Within r2SCAN, TiMo [C2/m] is found to have a cell length a of 9.253 Å, a cell length b of 2.645 Å, a lattice constant c of 5.295 Å, a mass per unit volume of 7.372 g/cm^3, a mean nearest-neighbour (NN) spacing of 2.602 Å and a lattice angle β of the conventional cell of 91.31 deg.